Simulation summary

1. Zr3Mo3GaSn (R3), at 6 GPa: RPBE density of states within about 0.2 eV of the Fermi level 1.075 states/eV per atom
2. Sr2AlBiO6 (P4/mmm): SCAN (remark: doubtful: it includes the strain energy of another functional's geometry) energy of formation -2.42 eV per atom
3. Ba2ZrPbO6 (Fm-3m), (111) in-plane biaxial strain of +1.5%: PET-OMat-S (machine-learned potential) energy relative to the unstrained cell 5.047 meV/atom, mean in-plane stress, positive in tension 3.385 GPa
4. MoWO6 (P4mm): PBE volume 14.4 Å³ per atom
5. GePbCSn (P3m1): MACE-MPA-0 (machine-learned potential) shear modulus (Hill average) 12.97 GPa, Young's modulus (Hill average) 36.36 GPa, elastic constant C11 96.01 GPa, elastic constant C12 54.35 GPa, elastic constant C13 44.48 GPa, elastic constant C33 79.48 GPa
6. rock-salt HfC (Fm-3m): PBEsol volume 12.2 Å³ per atom
7. Mg2ZnO3 (P63mc): HSE06 calculated band gap 3.83 eV
8. CdHgS2 (P3m1), constrained to the CdHgSe2 lattice: PBEsol (remark: doubtful: the gap is so narrow that the bands may be crossed or inverted) calculated band gap 0.04 eV
9. Sc3BBi (Pm-3m): PBE (remark: doubtful: differences from other cells or methods may come from unequal k-meshes, smearings or other settings) shear modulus (Hill average) 61.17 GPa, Young's modulus (Hill average) 145.4 GPa, elastic constant C11 177.7 GPa, elastic constant C12 27.67 GPa, elastic constant C44 53.35 GPa, Poisson's ratio (Hill average) 0.188
10. Cd2AsI (P3m1), [0001], [1-100] shear strain component = +4.5%: PET-OMAD-S+D3(BJ) (machine-learned potential) energy relative to the unstrained cell 0.137 meV/atom, shear stress 0.034 GPa
11. Cu3AgBr4 (P-43m): PBE+D3(BJ) (remark: doubtful: it includes the strain energy of another functional's geometry) energy of formation -0.33 eV per atom
12. MgZn2O3 (C2/m), C2/m ordering, 44% unlike pairs: PBEsol volume 9.6 Å³ per atom